When the reaction Mo(C6H6)(CO)3* → Mo(cyclo[CCHCHCHCHCH])(CO)3* + H* on Mo(110) precovered with 11.4 O per nm² (simulation cell of 1.75 nm² in the surface plane) is calculated with harmonic transition-state theory on optB88-vdW//rev-vdW-DF2 (remark: the same calculation in rev-vdW-DF2 missed its lab check on clean surfaces' barriers; the layer has a lower arrangement that the search missed; the layer rearranges into a higher form than its reference, and a lower one may exist), the log10 of the backward rate constant in site⁻¹ s⁻¹ at 300 °C and unit coverages is -2.5 and the decadic logarithm of the reactive sticking coefficient at 300 °C in the absence of blocking by the layer is -7.9.
We ran harmonic transition-state theory on RPBE//rev-vdW-DF2 on the reaction H2* → 2 H* on Ru(0001) precovered with 1.9 dmpd per nm² (1.59 nm² cell, dmpd: 2,4-dimethylpentadienyl) and found that its log10 of the backward rate constant in site⁻¹ s⁻¹ at 300 °C and unit coverages is 8.0 and its decadic logarithm of the reactive sticking coefficient at 300 °C in the absence of blocking by the layer is -1.8.
When CHCHCHC* dissociation to CHCHCH* and C* over Si-terminated tetragonal MoSi2 (112) is calculated with harmonic transition-state theory on r2SCAN+rVV10//rev-vdW-DF2 (remark: the same calculation in rev-vdW-DF2 missed its lab check on barriers; the surface itself rearranges), the log10 of the backward rate constant in site⁻¹ s⁻¹ at 300 °C and unit coverages is 5.9.